First-principles data

Sr3GeN3 [R-3], neutral Sr vacancy, 28-atom cell by r2SCAN+rVV10 => calculated occupied-unoccupied gap 0.197 eV
BaGeSiZn2 [I4mm] by r2SCAN+D3(BJ) => near-Fermi-level density of states (DOS, window half-width ≈ 0.4 eV) 0.158 states/eV per atom
wurtzite-stannite copper zinc silicon selenide, point defect Bi_Si, site fraction 1/4 by r2SCAN+rVV10 => calculated largest energy gap near the Fermi level 0.965 eV, calculated occupied-unoccupied gap 0.000 eV [experiment: undoped Cu2ZnSiSe4 (wurtz-stannite, Pmn21): band gap 2.2 eV (indirect, E parallel to c, extrapolated to 0 K)]
Ge3SeSn2Te4 [Imm2], (0 1 0) facet, 12.0 Å thick by DFT-HSE06 => ionisation energy 3.93 eV
Al2Sc3Zn4 [C2/m], (0 1 0) facet, 6.5 Å thick by PET-OMAD-S (machine-learned potential) => γ_surf 1.51 J m⁻²
LaRuSn3 [I4mm], (1 0 0) facet, 7.1 Å thick by optPBE-vdW => work function 4.20 eV
Nb2Ni3Si Laves phase, neutral point defect V_Nb, relative to the pure elements, supercell of 36 atoms by MACE-MPA-0 (machine-learned potential) => E_form 2.23 eV
Hg3MgTe4 [P-43m], point defect Ag_Hg, site fraction 1/12 by PBEsol+D3(BJ) (remark: doubtful: it includes the strain energy of another functional's geometry) => energy of substitution 0.82 eV
MgZn2N2 [P-3m1], (10-11) surface, 7.7 Å film by optPBE-vdW => EA 3.79 eV
TaZn3 [P4/mmm], point defect Al_Zn (next to 4 Ta and 8 Zn), site fraction 1/24 by BEEF-vdW => near-Fermi-level density of states (DOS, window half-width ≈ 0.4 eV) 0.298 states/eV per atom
Mo6PtAl [P-4m2] by DFT-r2SCAN => unit cell dimension a 4.966 Å, lattice parameter c 9.948 Å
Al2Hf2Ni3Pd [P3m1], (11-20) facet, 4.1 Å thick by DFT-HSE06 => calculated band gap Eg 0.00 eV
AgBiF2S [Cmcm], (1 0 0) facet, 5.7 Å thick by HISS+SOC (remark: doubtful: it includes the strain energy of another functional's geometry) => γ_surf 0.28 J m⁻²
indium monoarsenide [P42/mnm], (0 0 1) facet, 8.6 Å thick by DFT-PBEsol => EA 4.36 eV [experiment: InAs (zincblende, F-43m): electron affinity 4.92 eV (298 K)]
AlLaMgPd2 [P4/nmm], (1 0 0) facet, 12.8 Å thick by HISS (remark: doubtful: it includes the strain energy of another functional's geometry) => γ_surf 1.05 J m⁻²
MoW4 [I4/m], neutral point defect W_Mo, W-rich case, periodic cell with 25 atoms by rev-vdW-DF2 (remark: doubtful: it includes the strain energy of another functional's geometry) => E_form 0.00 eV
Al6C3N2 [R-3m], F substituting for C (6-fold site), 1 in 12 by DFT-r2SCAN => unit cell dimension a 3.283 Å, lattice parameter c 40.29 Å, ΔV/V (per-atom volumes) 1.361 %
Bi2Ga3InSb2 [C2] by DFT-r2SCAN => calculated band gap Eg 0.00 eV
manganese diantimonide [Pa-3], (0 0 1) facet, 12.9 Å thick by DFT-r2SCAN (remark: doubtful) => work function 4.19 eV
zincblende zinc(II) sulfide, point defect Ni_Zn, site fraction 1/16 by DFT (LDA) (remark: doubtful: it includes the strain energy of another functional's geometry) => energy of substitution 2.00 eV
CaCuMg [P4/nmm], (1 0 0) facet, 8.5 Å thick by DFT-HSE06 => work function 3.22 eV
AuBiNi [F-43m], point defect Al_Ni, site fraction 1/8 by DFT-r2SCAN (remark: doubtful) => near-Fermi-level density of states (DOS, window half-width ≈ 0.4 eV) 0.490 states/eV per atom
AuCu2Zn, slab cut parallel to the (110) plane, thickness ≈ 9 Å, indexed as {101} in the underlying tetragonal cell, Ag substituted for the outermost Au by DFT-r2SCAN => work function 4.68 eV
Al2Ga3InP6 [Pmm2] by GFN1-xTB (tight binding) => bulk elastic modulus 72 GPa